Computed values

Calculations on trigonal PtCaGeO6 [P-31c] with DFT-r2SCAN yield an electron DOS mass m_de of 16 mₑ, an effective density of states at the conduction band edge at 300 K of 1.5e+21 cm^-3, an energy separation to the next conduction band of the same spin of 0.00 eV, a m_h of 1.5 mₑ, a valence band DOS mass of 3.5 mₑ and an effective DOS N_v (T = 300 K) of 1.7e+20 cm^-3.